First-principles data

Task: estimate the r²SCAN+rVV10 result for niobium dioxide fluoride (NbO₂F) (P2₁, monoclinic).
Answer: E_form -3.08 eV/atom

Task: estimate the r²SCAN+rVV10 result for CsTlGe2I6 (R3).
Answer: E_form -0.68 eV/atom

Task: estimate the r²SCAN+rVV10 result for LiPo (P6̄m2, hexagonal).
Answer: E_form -0.64 eV/atom

Task: estimate the DFT-LDA result for lithium tetraiodoindate (LiInI₄) (I4̄, tetragonal).
Answer: E_form -0.70 eV/atom

Q: What does r²SCAN give for Na₂MoSe₄ (I4̄2m, tetragonal)?
A: The E_form is -0.79 eV/atom.

Q: What does r²SCAN give for CoRh₂Zn (Pmc2₁, orthorhombic)?
A: The E_form is -0.21 eV/atom.

Q: What does r²SCAN+rVV10 give for CsRa₂LuS₄ (Cmmm, orthorhombic)?
A: The E_form is -2.14 eV/atom.

Q: What does r²SCAN give for PdPtS₂ (Pmmm, orthorhombic)?
A: The E_form is -0.50 eV/atom.

Task: estimate the r²SCAN result for Li₂AlO₂F (P3̄m1, trigonal).
Answer: E_form -3.04 eV/atom

Q: What does r²SCAN+rVV10 give for LaNiCuGe₂ (I4̄m2, tetragonal)?
A: The E_form is -0.66 eV/atom.

Task: estimate the r²SCAN result for Sc₂Re₃Al (P6₃/mmc, hexagonal).
Answer: E_form -0.44 eV/atom

Task: estimate the r²SCAN result for La₃NS₃ (Pnma, orthorhombic).
Answer: E_form -2.34 eV/atom

Task: estimate the r²SCAN result for Pt₂BeGa₂Si (P4̄m2, tetragonal).
Answer: E_form -0.56 eV/atom

Task: estimate the GGA-PBEsol result for RaBa₃N (Cmcm, orthorhombic).
Answer: E_form -0.28 eV/atom

Q: What does vdW-DF3-opt2 give for 3R-ZrCl2 (R3m)?
A: The E_form is -1.92 eV/atom.
Experiment gives ZrCl2 (phase not stated) a formation enthalpy of -124.3 kcal/mol (298 K).

Task: estimate the r²SCAN+rVV10 result for Cs₃H₂(SH) (Pmm2, orthorhombic).
Answer: E_form -0.56 eV/atom